First-principles data

Task: estimate the r²SCAN+rVV10 result for C₃₂H₂₈Cu₂N₄O₁₂ (P1̄).
Answer: electron effective mass along an axis tilted 14 degrees from [101̄] 22 m_e